WC predicts that rock-salt GaAs has a formation energy from the elements of 0.0 eV per atom. Experiment gives GaAs (F-43m) a formation enthalpy of -17 kcal/mol (298 K).

DFT-LDA gives Co$_2$AlPb$_2$ (P$\bar{3}$m1) (remark: without LO-TO splitting) a highest Γ-point phonon frequency of 372 cm⁻¹.

r2SCANh gives LaNa3S3 (R-3) a computed E$_g$ (direct) of 4.247 eV and a median ħω of optical transitions of 7.004 eV.

PBEsol0 predicts that C8H4Cl2N2 (C2/c) (at 4 GPa) has a computed E$_g$ (direct) of 3.964 eV.

HSE12s predicts that LaHfSbO6 (P312) has a computed band gap of 5.5 eV.

DFT (r2SCAN) predicts that IrMn (P4/mmm) has a bulk elastic modulus of 173 GPa.

HSE06+D3(BJ) gives VOH$_3$ (Aem2) a max. atomic spin moment m$_s$ of 1.896 μB.

hybrid DFT (HSE06) predicts that NiPdAuZn$_3$ (I4/mmm) (biaxially strained by -1.5% in the (110) plane) has a volume per atom of 14 Å^3/atom.

DFT (r2SCAN) predicts that Cu6SbSn (P-6m2) has a bulk elastic modulus of 115 GPa.

DFT (r2SCAN) predicts that ordered Mg$_{0.25}$Zn$_{0.75}$Pt (I4/mmm) (biaxially strained by +2.4% in the (100) plane) has a DOS near E$_F$ (about ±0.2 eV) of 0.228 states/eV per atom, an E(ε) − E(0) of 10.42 meV per atom and a direction-averaged in-plane stress σ$_{ip}$ (positive for tension) of 4.589 GPa.

DFT (r2SCAN) predicts that Pt$_4$Ni$_2$Pd$_3$ (Immm) has a DOS near E$_F$ (about ±0.2 eV) of 1.059 states/eV per atom, a spin polarisation of the electronic states near the Fermi level of -40.20 % and a max. atomic spin moment m$_s$ of 1.121 μB.

DFT (PBEsol) predicts that NiAg$_5$In$_4$ (C2/m) has a DOS near E$_F$ (about ±0.2 eV) of 0.429 states/eV per atom.

PET-OMat-S (machine-learned potential) gives KPH (P1) ([100] axis strained uniaxially by -3%) a volume per atom of 26 Å^3/atom.

DFT (PBEsol) gives MnF$_3$ (Pm$\bar{3}$m) (in the ferromagnetic phase) a DOS near E$_F$ (about ±0.4 eV) of 0.140 states/eV per atom, a spin polarisation of the electronic states near the Fermi level of 99.85 % and a max. atomic spin moment m$_s$ of 3.669 μB. As measured, MnF3 (monoclinic, C2/c) has an ordered moment of 4 μB (for Mn, 4.2 K).

rMS-RPBEl predicts that As$_2$SSe$_2$ (C2/m) (pressure: 2 GPa) has a CBM effective mass of 0.14 m0.

SOGGA11 gives Mn4CoAl5 (P4/mmm) a total magnetic moment per atom of 0.9 μ_B/atom.

DD-r2SCANH gives PSF3 (Pmn21) (at 2 GPa) a computed band gap of 8.5 eV.

DFT-LDA predicts that ZrFe$_2$Ge (Fm$\bar{3}$m) has a Voigt–Reuss–Hill shear modulus of 109.3 GPa, a Young's modulus (Voigt–Reuss–Hill average) of 282.4 GPa, an elastic stiffness c11 of 388.3 GPa, an elastic stiffness c12 of 144.3 GPa, an elastic stiffness c44 of 101.6 GPa and a ν$_H$ of 0.291.

DFT (PBEsol) gives spinel CoFe$_2$O$_4$ (remark: doubtful) a formation energy from the elements of -1.2 eV per atom. When CoFe2O4 (Fd-3m) is measured, the formation enthalpy is -1087.8 kJ/mol.

hybrid DFT (HSE06) predicts that NaRbLa$_2$O$_4$ (P$\bar{6}$m2) has a computed E$_g$ (direct) of 5.289 eV.

vdW-DF-C09 gives V$_2$Sn$_3$S$_3$Se$_7$ (P3m1) (lattice parameters set to V$_2$Pt$_3$S$_3$Se$_7$ values) a DOS near E$_F$ (about ±0.4 eV) of 0.421 states/eV per atom, a spin polarisation of the electronic states near the Fermi level of 67.51 % and a max. atomic spin moment m$_s$ of 1.388 μB.

DFT (PBEsol) predicts that Fe$_{13}$Ni (Amm2) (biaxially strained by +1.5% in the (100) plane) (remark: doubtful) has a volume per atom of 10 Å^3/atom.

optPBE-vdW predicts that HgMg2Zn2SeTe4 (Cm) (+2% biaxial strain in the (010) plane) has a computed E$_g$ (direct) of 0.147 eV.

MACE-MPA-0+D3(BJ) (machine-learned potential) gives ScCuP2Se6 (P-31c) a volume per atom of 22 Å^3/atom.